the aqueous cleavage of the Ge-Ge bond of Ge(GeH3)(OH)F-GeH3 (a cluster model of germanium) by HF, 3 further explicit waters, etchant at 1 mol/L, associative path by ωB97M-V/SMD//B3LYP-D4 (remark: this method missed its lab check) → electronic energy change from the isolated reactants to the product complex -49.0 kJ/mol
Si–O bond scission by water in the low-k SiOCH cluster model Si(CH3)(OH)2–OSiH3 under aqueous conditions, associative route in pure H₂O, 2 explicit waters in addition to the reactants by ωB97M-V/SMD//B3LYP-D4 (remark: this method missed its lab check) → electronic energy change from the isolated reactants to the product complex -28.7 kJ/mol
aqueous oxidation of the Si-Ge bond of Si(OH)-Ge at a corner of a ten-atom cage cut from silicon and capped with H, as on a (111) face, with Si elsewhere (a cluster model of SiGe) by H2O2, 3 additional explicit water molecules, 1 M etchant, stepwise oxidation by ωB97M-V/SMD//B3LYP-D4 (remark: this method missed its lab check) → electronic energy change from the isolated reactants to the product complex -475.6 kJ/mol
reaction in which HF2⁻, accompanied by NH4⁺, splits the Si–N bond of the silicon nitride model fragment Si(OH)3-NHSi(OH)3 in an aqueous medium, explicit solvation by 3 extra waters, 1 molar etchant in preassociated form, associative channel by ωB97M-V/SMD//B3LYP-D4 (remark: this method missed its lab check) → electronic energy change from the isolated reactants to the product complex -113.3 kJ/mol
Si–Si bond cleavage by aqueous NH2O⁻ at the (100)-like Si(OH)F-Si edge site of the H-terminated Si10 cage cluster, microsolvated by 3 extra waters, 1 mol/L etchant, associative route by ωB97M-V/SMD//B3LYP-D4 (remark: this method missed its lab check) → electronic energy change from the isolated reactants to the product complex -173.0 kJ/mol
the aqueous cleavage of the Ge-Si bond of Ge(OH)3-SiH3 (a cluster model of SiGe) by OH⁻ with N(CH3)4⁺, 3 further explicit waters, etchant at 1 mol/L, its parts already together, associative path by ωB97M-V/SMD//B3LYP-D4 (remark: this method missed its lab check) → electronic energy change from the isolated reactants to the product complex -84.3 kJ/mol
titanium silicate model compound SiF3-OTi(OH)3 undergoing Si–O cleavage by HF combined with H3O⁺ in aqueous medium, explicit solvation by 3 extra waters, 1 molar etchant in preassociated form, associative channel by ωB97M-V/SMD//B3LYP-D4 (remark: this method missed its lab check; includes the metal's uptake of water; the metal may hold too few waters; forms with a further bridge, which can be much lower, were left out) → electronic energy change from the isolated reactants to the product complex -128.6 kJ/mol
OH⁻-induced Si–Si cleavage of Si(OH)3-SiH2SiH3 in water (cluster model for Si), microsolvated by 3 extra waters, 1 mol/L etchant, associative route by ωB97M-V/SMD//B3LYP-D4 (remark: this method missed its lab check) → electronic energy change from the isolated reactants to the product complex -185.5 kJ/mol
Si–Si cleavage through NH3-assisted water attack on Si(SiH3)2F-SiH3 (a molecular model of silicon) in aqueous solution, microsolvated by 3 extra waters, 1 mol/L etchant, associative route by ωB97M-V/SMD//B3LYP-D4 (remark: this method missed its lab check) → electronic energy change from the isolated reactants to the product complex -131.6 kJ/mol
cleavage of the Si–O bond in Si(OH)3-OH by aqueous HF, microsolvated by 4 extra waters, 1 mol/L etchant, associative route by ωB97M-V/SMD//B3LYP-D4 (remark: this method missed its lab check) → electronic energy change from the isolated reactants to the product complex -70.9 kJ/mol
cleavage of the B–O bond in the borosilicate glass model cluster B(OH)2-OSi(OH)3 by aqueous HF, microsolvated by 4 extra waters, 1 mol/L etchant, associative route by ωB97M-V/SMD//B3LYP-D4 (remark: this method missed its lab check) → electronic energy change from the isolated reactants to the product complex -55.8 kJ/mol